Simulation summary

CaNb2WSe6 in P-62m by r²SCAN -> net magnetic moment μ 0.00 μ_B/atom
cubic Ba₂CdTeO₆ in No. 225 by r²SCAN -> net magnetic moment μ 0.00 μ_B/atom
hexagonal Zr₅Pb₃P in No. 193 by r²SCAN -> net magnetic moment μ 0.00 μ_B/atom
Mg6PdAl2 in P-62m by GGA-PBE -> net magnetic moment μ 0.00 μ_B/atom
BaMgGe2 in Pnma by GGA-PBEsol -> net magnetic moment μ 0.00 μ_B/atom
Ba2ZrS4 in Cmce by r²SCAN -> net magnetic moment μ 0.00 μ_B/atom
rhombohedral NaSr₃TaO₆ in No. 167 by r²SCAN -> net magnetic moment μ 0.00 μ_B/atom
monoclinic Na₃Li₅Si₂O₈ in No. 15 by r²SCAN -> net magnetic moment μ 0.00 μ_B/atom
orthorhombic Hg₂Zn₂(SO₄)₃ in No. 63 by r2SCAN+rVV10 -> net magnetic moment μ 0.00 μ_B/atom
tetragonal LiBaSn₃ in No. 107 by r²SCAN -> net magnetic moment μ 0.00 μ_B/atom
rutile HfO₂ in No. 136 by r²SCAN -> net magnetic moment μ 0.00 μ_B/atom
trigonal HfTa₂ in No. 164 by r²SCAN -> net magnetic moment μ 0.00 μ_B/atom
rhombohedral Li₃TlCl₆ in No. 146 by r2SCAN+rVV10 -> net magnetic moment μ 0.00 μ_B/atom
hexagonal ReTc₃ in No. 194 by r²SCAN -> net magnetic moment μ 0.00 μ_B/atom
orthorhombic KMn₂PSe in No. 63 by r2SCAN+rVV10 -> net magnetic moment μ 0.00 μ_B/atom
trigonal LuSnSbO₆ in No. 149 by HSE -> net magnetic moment μ 0.00 μ_B/atom
tetragonal KCuTe₂ in No. 129 by r²SCAN -> net magnetic moment μ 0.00 μ_B/atom
simple cubic Bi in Pm-3m by r2SCAN+rVV10 -> net magnetic moment μ 0.00 μ_B/atom
orthorhombic K₂WS₄ in No. 62 by r2SCAN+rVV10 -> net magnetic moment μ 0.00 μ_B/atom
tetragonal Zr₂MoPd in No. 123 by r²SCAN -> net magnetic moment μ 0.00 μ_B/atom
orthorhombic CuPtPS₂ in No. 36 by r²SCAN -> net magnetic moment μ 0.00 μ_B/atom
rhombohedral Ba₂CuSbI₂ in No. 160 by r2SCAN+rVV10 -> net magnetic moment μ 0.00 μ_B/atom
BiF3 in P63/mmc by GGA-PBEsol -> net magnetic moment μ 0.00 μ_B/atom
cubic elpasolite Cs₂KYF₆ by r2SCAN+rVV10 -> net magnetic moment μ 0.00 μ_B/atom
orthorhombic TaO(AsO₄) in No. 19 by r²SCAN -> net magnetic moment μ 0.00 μ_B/atom
monoclinic K₃Na₂InO₄ in No. 14 by r²SCAN -> net magnetic moment μ 0.00 μ_B/atom
cubic BaGa in No. 221 by r²SCAN -> net magnetic moment μ 0.00 μ_B/atom
orthorhombic LiCo₂AlO₄ in No. 65 by r2SCAN+U -> net magnetic moment μ 0.00 μ_B/atom
Sr3Ru(CN)4 in R3m by r2SCAN+rVV10 -> net magnetic moment μ 0.00 μ_B/atom
orthorhombic LiMgPO₄ in No. 33 by r2SCAN+rVV10 -> net magnetic moment μ 0.00 μ_B/atom
hexagonal CaAl₂P₂ in No. 194 by r²SCAN -> net magnetic moment μ 0.00 μ_B/atom
tetragonal Pt₂Si in No. 139 by r²SCAN -> net magnetic moment μ 0.00 μ_B/atom